| Crystal | System | Method | Remark | C_Q (e²qQ/h) of ⁷¹Ga [MHz] |
|---|---|---|---|---|
| reduced-density amorphous InGaZnO₄ (ρ = 5.24 g cm⁻³) | Ga atom (bonded to 4 O; 3.48 Å from the defect) at interstitial H (charge -1; as H on metal; nearest metals In at 1.7 Å, Ga at 3.1 Å, Ga at 3.5 Å, Zn at 3.7 Å and Ga at 3.7 Å) | HSE06 on r2SCAN geometries | such values missed their lab check; a learned potential made the glass; usually not the lowest form at this charge | 15.6 |